FeO2Zn [Amm2, #38]; r²SCAN+U; bulk modulus B0: 144 GPa
CoFe3Lu2Si4 [P4/nmm, #129]; r2SCAN meta-GGA; bulk modulus B0: 140 GPa
As4Te4 [P2_1/c, #14]; r²SCAN+rVV10; bulk modulus B0: 16 GPa
PtScSi [P-62m, #189]; r2SCAN meta-GGA; bulk modulus B0: 167 GPa
AlBe4Mn [P-6m2, #187]; r2SCAN meta-GGA; bulk modulus B0: 118 GPa
Mn2ZnAl3 [Pmma]; r2SCAN meta-GGA; bulk modulus B0: 105 GPa
BaCuGe2Zn [I-4m2, #119]; r²SCAN+rVV10; bulk modulus B0: 70 GPa
FeLiO7P2 [P2_1/m, #11]; r²SCAN+U; bulk modulus B0: 155 GPa
RbFe2F6 [Pnma]; r²SCAN+U; bulk modulus B0: 41 GPa
Be2Cu3O5 [Pmmm, #47]; r²SCAN+U; bulk modulus B0: 187 GPa
monoclinic O8P2Pb3; r2SCAN meta-GGA; bulk modulus B0: 36 GPa; vs expt.: O8P2Pb3 (trigonal high-pressure phase, R-3m): bulk modulus = 43.93 GPa (298 K, fit to data at 1.8-6 GPa, extrapolated to zero pressure, compression)
Ac2AlFeO6 [P4/nbm, #125]; r²SCAN+U; bulk modulus B0: 189 GPa